Calculated properties

With HSE06 ΔSCF on r²SCAN+rVV10 geometries, we obtain for a surface Zn atom (bonded to 4 O; 1.2 Å below the adsorbate-free surface's top heavy atom; one of 3 alike) beside the adsorbed product of the step O-H* + InMe2(dmp) → O-InMe(dmp)* + CH4 (dmp = 3-dimethylaminopropyl) on hydroxylated (0001) surface of wurtzite ZnO with 5.6 bridging OH groups per nm² (at a coverage of 0.92/nm²) (remark: its lab check passed, but had no case like this; the slab has an unscreened polarization field; the slab's own field lowers the top's lines by roughly 0.2 eV against the substrate's; the product may have lower forms) a XPS chemical shift of Zn 2p3/2 from the substrate component of 0.69 eV.